Calculated properties

| compound | case | theory | N–Sn interatomic distance (3 closest Sn neighbours) [Å] | N–Sn stretching force constant for the 3 nearest Sn neighbors [eV/Å²] | d<sub>NN</sub>(N–O) [Å] | spring constant for stretching between nitrogen and the closest oxygen atom [eV/Å²] |
|---|---|---|---|---|---|---|
| tetragonal rutile tin dioxide | N<sub>O</sub>, q = -1 | HSE06 | 2.01 | 14.5 | 2.66 | 5.0 |